Computed values

A Ga atom (bonded to 4 O at 1.82 to 1.91 Å) in amorphous Ga2O3 (defect-free, quenched sample 1) was studied in DFT-r2SCAN (remark: such values missed their lab check; a learned potential made the glass), where its quadrupole coupling C_Q of ⁷¹Ga equals 14.1 MHz and its field-gradient asymmetry η equals 0.57.
Within LAK on r2SCAN geometries, a Ga atom (bonded to 4 O; 2.78 Å from the defect) at an O vacancy (charge 0; the missing O was bonded to 3 In and 1 Ga; nearest metals In at 1.5 Å, In at 2.1 Å, In at 2.4 Å, Ga at 2.8 Å and In at 3.7 Å) in amorphous InGaZnO4 (cooled at 270 K/ps) (remark: such values missed their lab check; a learned potential made the glass) is found to have a quadrupole coupling C_Q of ⁷¹Ga of 25.6 MHz.
Within DFT-r2SCAN, a Ga atom (neighbours O at 1.88, 1.95, 1.96 and 2.21 Å; H at 1.53 Å; nearest metal Ga at 3.05 Å; 1.53 Å from the defect) at an O vacancy holding two H (charge 0; as two H on metals; the missing O was bonded to 1 In and 2 Ga; nearest metals Ga at 2.1 Å, Ga at 2.4 Å, In at 2.5 Å, Ga at 2.9 Å and Ga at 3.3 Å) in amorphous phase of In-Ga-Zn-O with 1:4:1 cation stoichiometry (remark: such values missed their lab check; a learned potential made the glass) is found to have a quadrupole coupling C_Q of ⁷¹Ga of -28.6 MHz and a field-gradient asymmetry η of 0.59.
A Ga atom (bonded to 4 O at 1.85 to 1.90 Å) in amorphous phase of In-Ga-Zn-O with 3:1:2 cation stoichiometry (defect-free, quenched sample 6) was studied in DFT-r2SCAN (remark: such values missed their lab check; a learned potential made the glass), where its quadrupole coupling C_Q of ⁷¹Ga equals 14.3 MHz and its field-gradient asymmetry η equals 0.65.
A Ga atom (bonded to 5 O; to 4 O without the defect; 3.65 Å from the defect) at an O vacancy holding one H (charge +1; as H on metal; the missing O was bonded to 1 In, 1 Ga and 2 Zn; nearest metals In at 1.9 Å, Zn at 2.0 Å, Zn at 2.1 Å, Ga at 2.2 Å and Ga at 3.6 Å) in amorphous phase of In-Ga-Zn-O with 2:1:1 cation stoichiometry was studied in DFT-r2SCAN (remark: such values missed their lab check; a learned potential made the glass), where its quadrupole coupling C_Q of ⁷¹Ga equals -9.3 MHz and its field-gradient asymmetry η equals 0.84.
Within HSE06 on r2SCAN geometries, a Ga atom (bonded to 4 O; 3.75 Å from the defect) at an O vacancy holding one H (charge +1; as H on metal; the missing O was bonded to 2 In, 1 Ga and 1 Zn; nearest metals Ga at 1.7 Å, In at 2.1 Å, In at 2.6 Å, Zn at 2.6 Å and Ga at 3.7 Å) in amorphous phase of In-Ga-Zn-O with 1:3:2 cation stoichiometry (remark: such values missed their lab check; a learned potential made the glass) is found to have a quadrupole coupling C_Q of ⁷¹Ga of -17.6 MHz.
A Ga atom (bonded to 4 O and 1 H; to 5 O without the defect; 1.73 Å from the defect) at an O vacancy holding two H (charge 0; as two H on metals; the missing O was bonded to 3 Ga; nearest metals Ga at 1.6 Å, Ga at 2.0 Å, Ga at 2.1 Å, Ga at 3.5 Å and Ga at 3.5 Å) in amorphous Ga-Zn oxide (Ga:Zn = 5:1) was studied in DFT-r2SCAN (remark: such values missed their lab check; a learned potential made the glass), where its quadrupole coupling C_Q of ⁷¹Ga equals -10.6 MHz and its field-gradient asymmetry η equals 0.84.
A Ga atom (bonded to 4 O at 1.81 to 1.90 Å) in amorphous oxide of Ga and Zn in the atomic ratio 1:5 (defect-free, quenched sample 2) was studied in DFT-r2SCAN (remark: such values missed their lab check; a learned potential made the glass), where its quadrupole coupling C_Q of ⁷¹Ga equals -17.0 MHz and its field-gradient asymmetry η equals 0.79.
Within HSE06 on r2SCAN geometries, a Ga atom (bonded to 4 O; 2.44 Å from the defect) at interstitial H (charge -1; as a hydroxyl; nearest metals Ga at 2.4 Å, Ga at 2.4 Å, Ga at 2.6 Å, In at 2.9 Å and In at 3.1 Å) in amorphous oxide of In and Ga in the atomic ratio 1:1 (remark: such values missed their lab check; a learned potential made the glass; it may ionize in a larger cell; metals trap two of the electrons, and in HSE06 such forms are almost never as stable as charge +1; includes a lasting rearrangement of the glass) is found to have a quadrupole coupling C_Q of ⁷¹Ga of -27.1 MHz.
A Ga atom (neighbours O at 1.80, 1.85, 1.89 and 1.89 Å; nearest metal Ga at 2.91 Å; 2.92 Å from the defect) at interstitial H (charge +1; as a hydroxyl; nearest metals Ga at 2.6 Å, Zn at 2.6 Å, Ga at 2.6 Å, Ga at 2.9 Å and Ga at 3.3 Å) in amorphous In-Ga-Zn oxide (In:Ga:Zn = 2:3:1) was studied in LAK on r2SCAN geometries (remark: such values missed their lab check; a learned potential made the glass; the sign means little, as η is near 1), where its quadrupole coupling C_Q of ⁷¹Ga equals -13.8 MHz and its field-gradient asymmetry η equals 0.99.
Within LAK on r2SCAN geometries, a Ga atom (bonded to 4 O; 3.83 Å from the defect) at an O vacancy (charge +2; the missing O was bonded to 3 Ga; nearest metals Ga at 2.0 Å, Ga at 2.1 Å, Ga at 2.5 Å, In at 3.0 Å and Ga at 3.3 Å) in amorphous oxide of In and Ga in the atomic ratio 1:5 (remark: such values missed their lab check; a learned potential made the glass) is found to have a quadrupole coupling C_Q of ⁷¹Ga of 17.7 MHz.
A Ga atom (bonded to 5 O; 2.55 Å from the defect) at interstitial H (charge +1; as a hydroxyl; nearest metals Ga at 2.4 Å, In at 2.4 Å, Ga at 2.6 Å, Ga at 2.6 Å and In at 2.8 Å) in amorphous oxide of In and Ga in the atomic ratio 2:1 was studied in DFT-r2SCAN (remark: such values missed their lab check; a learned potential made the glass; includes a lasting rearrangement of the glass), where its quadrupole coupling C_Q of ⁷¹Ga equals -24.2 MHz and its field-gradient asymmetry η equals 0.19.
Within LAK on r2SCAN geometries, a Ga atom (bonded to 4 O; 2.93 Å from the defect) at interstitial H (charge -1; as a hydroxyl; nearest metals Zn at 2.5 Å, In at 2.7 Å, Ga at 2.7 Å, Ga at 2.9 Å and Ga at 3.0 Å) in amorphous phase of In-Ga-Zn-O with 2:1:2 cation stoichiometry (remark: such values missed their lab check; a learned potential made the glass; it may ionize in a larger cell; metals trap two of the electrons, and in HSE06 such forms are almost never as stable as charge +1; includes a lasting rearrangement of the glass) is found to have a quadrupole coupling C_Q of ⁷¹Ga of 26.7 MHz.
A Ga atom (bonded to 4 O; 2.38 Å from the defect) at interstitial H (charge -1; as a hydroxyl; nearest metals Ga at 2.4 Å, In at 2.4 Å, In at 2.7 Å, Ga at 2.9 Å and In at 2.9 Å) in amorphous In-Ga-Zn oxide (In:Ga:Zn = 5:1:3) was studied in HSE06 on r2SCAN geometries (remark: such values missed their lab check; a learned potential made the glass; the structure isn't a minimum in HSE06; metals trap two of the electrons, and in HSE06 such forms are almost never as stable as charge +1; includes a lasting rearrangement of the glass), where its quadrupole coupling C_Q of ⁷¹Ga equals 17.4 MHz.
A Ga atom (bonded to 4 O; 3.26 Å from the defect) at an O vacancy holding one H (charge +1; as H on metal; the missing O was bonded to 3 Ga; nearest metals Ga at 1.8 Å, Ga at 2.0 Å, Ga at 2.3 Å, Zn at 3.2 Å and Ga at 3.3 Å) in amorphous oxide of Ga and Zn in the atomic ratio 2:1 was studied in DFT-r2SCAN (remark: such values missed their lab check; a learned potential made the glass), where its quadrupole coupling C_Q of ⁷¹Ga equals 13.3 MHz and its field-gradient asymmetry η equals 0.88.
A Ga atom (bonded to 4 O; 3.79 Å from the defect) at an O vacancy holding one H (charge -1; as H on metal; the missing O was bonded to 3 In and 1 Ga; nearest metals Ga at 1.6 Å, In at 2.3 Å, In at 2.6 Å, In at 3.0 Å and In at 3.6 Å) in amorphous In-Ga oxide (In:Ga = 3:1) was studied in DFT-r2SCAN (remark: such values missed their lab check; a learned potential made the glass; it may ionize in a larger cell; metals trap two of the electrons, and in HSE06 such forms are almost never as stable as charge +1), where its quadrupole coupling C_Q of ⁷¹Ga equals -10.1 MHz and its field-gradient asymmetry η equals 0.72.
A Ga atom (bonded to 4 O and 1 H; to 4 O without the defect; 1.91 Å from the defect) at interstitial H (charge -1; as H on metal; nearest metals In at 1.8 Å, Ga at 1.9 Å, Zn at 3.3 Å, In at 3.4 Å and In at 3.4 Å) in amorphous phase of In-Ga-Zn-O with 2:2:1 cation stoichiometry was studied in LAK on r2SCAN geometries (remark: such values missed their lab check; a learned potential made the glass; usually not the lowest form at this charge; includes a lasting rearrangement of the glass), where its quadrupole coupling C_Q of ⁷¹Ga equals 20.0 MHz.
Within HSE06 on r2SCAN geometries, a Ga atom (bonded to 5 O at 1.86 to 2.14 Å) in amorphous phase of In-Ga-Zn-O with 4:2:3 cation stoichiometry (defect-free, quenched sample 2) (remark: such values missed their lab check; a learned potential made the glass) is found to have a quadrupole coupling C_Q of ⁷¹Ga of 30.1 MHz.
Within DFT-r2SCAN, a Ga atom (bonded to 4 O; 3.41 Å from the defect) at an O vacancy holding one H (charge +1; as H on metal; the missing O was bonded to 1 In and 2 Ga; nearest metals Ga at 1.8 Å, In at 1.9 Å, Ga at 2.2 Å, Ga at 3.6 Å and Ga at 3.7 Å) in amorphous phase of In-Ga-Zn-O with 1:2:1 cation stoichiometry (remark: such values missed their lab check; a learned potential made the glass; includes a lasting rearrangement of the glass) is found to have a quadrupole coupling C_Q of ⁷¹Ga of 16.8 MHz and a field-gradient asymmetry η of 0.43.
Within LAK on r2SCAN geometries, a Ga atom (bonded to 4 O; 3.39 Å from the defect) at interstitial H (charge +1; as a hydroxyl; nearest metals Ga at 2.3 Å, In at 2.5 Å, In at 2.5 Å, Ga at 2.7 Å and Ga at 2.9 Å) in amorphous oxide of In and Ga in the atomic ratio 1:2 (remark: such values missed their lab check; a learned potential made the glass) is found to have a quadrupole coupling C_Q of ⁷¹Ga of 23.3 MHz.
Within LAK on r2SCAN geometries, a Ga atom (with a share of the trapped electrons; neighbours O at 1.88, 1.90 and 1.97 Å; nearest metal Zn at 2.39 Å; 3.44 Å from the defect) at an O vacancy holding one H (charge -1; as H on metal; the missing O was bonded to 2 Ga and 2 Zn; nearest metals Ga at 1.8 Å, Zn at 2.6 Å, Zn at 2.8 Å, Zn at 3.3 Å and Zn at 3.4 Å) in amorphous Ga-Zn oxide (Ga:Zn = 1:2) (remark: such values missed their lab check; a learned potential made the glass; metals trap two of the electrons, and in HSE06 such forms are almost never as stable as charge +1; includes a lasting rearrangement of the glass) is found to have a quadrupole coupling C_Q of ⁷¹Ga of -25.5 MHz and a field-gradient asymmetry η of 0.60.
A Ga atom (bonded to 4 O at 1.84 to 1.90 Å) (the higher in coupling of 2 such) in amorphous phase of In-Ga-Zn-O with 3:2:1 cation stoichiometry (defect-free, quenched sample 2) was studied in LAK on r2SCAN geometries (remark: such values missed their lab check; a learned potential made the glass), where its quadrupole coupling C_Q of ⁷¹Ga equals 23.5 MHz.